Simulation summary

| Crystal | Theory | Minimum interfacial distance [Å] | Interface dipole Δ [eV] |
|---|---|---|---|
| ZrTe(10-11)/hexagonal GaN(10-10) interface, fit 2 | r²SCAN+rVV10 | 2.16 | -0.581 |
| Pt(100)/MgO(100) interface, fit 2 | r²SCAN+rVV10 | 2.21 | 2.00 |
| Pt(111)/PbBr2(001) interface | r²SCAN+rVV10 | 2.57 | 0.983 |
| Pt3Te4(0001)/LaYO3(110) interface | r²SCAN+rVV10 | 1.99 | 1.72 |
| Pd7Se2(10-1)/MoO3(100) interface | r²SCAN+rVV10 | 2.10 | -1.56 |
| P-6m2 WC(10-10) on F-43m GaSb(110), fit 2 | r²SCAN+rVV10 | 2.00 | 1.52 |
| Tm(0001)/AlN(0001)A interface | r²SCAN+rVV10 | 2.21 | 0.346 |
| ZrPtGe(001)/Cs2Se3(110) interface | r²SCAN+rVV10 | 2.51 | 1.79 |
| fcc Co(110)/B6P(10-11) interface | r²SCAN+rVV10 | 2.01 | -0.616 |
| Pt3Te4(0001)/MgO2H2(0001) interface | r²SCAN+rVV10 | 2.70 | 0.355 |
| SrSn(001)/NaF(100) interface, fit 2 | r²SCAN+rVV10 | 2.47 | 1.40 |
| V2B3(010)/AlGaN2(010) [wurtzite (10-10)] interface | r²SCAN+rVV10 | 1.99 | -0.470 |
| Y4C5(110)/BeSe(110) interface | r²SCAN+rVV10 | 1.74 | -0.696 |
| Y5Si3(10-10)/BaSnO3(100) interface | r²SCAN+rVV10 | 2.09 | -0.489 |
| Cr3C2(001)/SrSnO3(001) interface, fit 2 | r²SCAN+rVV10 | 1.77 | 0.401 |
| I4/mmm TiAl3(101) on P63/mmc LiNbO2(0001) | r²SCAN+rVV10 | 2.80 | 2.90 |